DFT results

With r2SCAN+rVV10, we obtain for the reaction N-H* + HfCl4 → N-HfCl3* + HCl on α-cristobalite SiO$_{2}$(101) with a surface NH$_{2}$ density of 4.9 nm⁻² (1.63 nm² of surface per supercell) (remark: the slab has a lower form; the surface is metastable, as it has a lower form) a Hf–N separation at the saddle point for the bond that forms of 2.20 angstrom, a d$_{TS}$(N–H) of the bond cleaved in the reaction of 1.41 angstrom, a d$_{TS}$(Hf–Cl) of the bond cleaved in the reaction of 3.99 angstrom, a TS imaginary frequency (lower bound) of 396 cm⁻¹ and a zero-point energy difference between the transition state and the separated reactants of -0.05 eV.
With r2SCAN+rVV10, we obtain for the reaction Hf(NMe2)4 → Hf(NMe2)3* + NMe2* (Hf(NMe2)4 = tetrakis(dimethylamido)hafnium) on bare WC(0001), ending in W (0.88 nm² of surface per supercell) (remark: crowded by its periodic images) a d$_{TS}$(Hf–N) of the bond cleaved in the reaction of 2.63 angstrom and a TS imaginary frequency (lower bound) of 185 cm⁻¹.
Calculations on the reaction HfCl4 → HfCl3* + Cl* (opening one of the surface's Si-N bonds) on amorphous Si3N4 with 4.3 F and 4.3 NH per nm² (1.16 nm² cell) with r2SCAN+rVV10 (remark: one patch of a glass that a learned potential made; the saddle covers only part of the step; the slab has a lower form) yield a Hf–N separation at the saddle point for the bond that forms of 2.08 angstrom, a Cl–Si separation at the saddle point for the bond that forms of 2.35 angstrom, a d$_{TS}$(Hf–Cl) of the bond cleaved in the reaction of 2.68 angstrom, a d$_{TS}$(N–Si) of the bond cleaved in the reaction of 2.47 angstrom and a TS imaginary frequency (lower bound) of 145 cm⁻¹.